Calculated properties

Q: What does r2SCAN ΔSCF on r2SCAN+rVV10 geometries give for an F atom (bonded to Hf; F-Hf 1.90 Å; one of 2 alike) of intact adsorbed HfF4 on CH$_{3}$-functionalized a-SiO$_{2}$ with 4.1 Si-CH$_{3}$ sites per nm² (coverage = 0.69/nm2) (remark: not checked against measurements; one small patch, and a learned potential made the glass)?
A: The ΔBE(F 1s) vs. F bonded to Hf in HfF$_{4}$(g) is -2.79 eV, the initial-state contribution to the F 1s core-level shift relative to F bonded to Hf in gas-phase HfF$_{4}$ is -1.92 eV and the final-state contribution to the F 1s core-level shift relative to F bonded to Hf in gas-phase HfF$_{4}$ is -0.87 eV.

Q: What does HSE06 ΔSCF on r2SCAN+rVV10 geometries give for an F atom (bonded to C; one of 3 alike) of intact adsorbed CF3COOH on hydroxylated alpha-phase Al$_{2}$O$_{3}$ (0001) with 15.3 × 10¹⁴ bridging OH groups per cm² (coverage = 0.73/nm2) (remark: not checked against measurements; partly dissociated, with a bond stretched by over 18%)?
A: The ΔBE(F 1s) vs. F bonded to C in CF$_{3}$COOH(g) is -1.94 eV.